First-principles data

the oxidative addition reaction IrCl3 + SiH4 → IrH(SiH3)Cl3 in the gas phase was studied in ωB97M-V//ωB97X-D3(BJ) (remark: this method missed its lab check on activation energies; spin-contaminated; a lower saddle may exist; strong spin-orbit coupling is left out), where its transition-state enthalpy at 298 K (relative to the separated reactants, singlet path, step 1 of 2) equals 26.0 kJ/mol.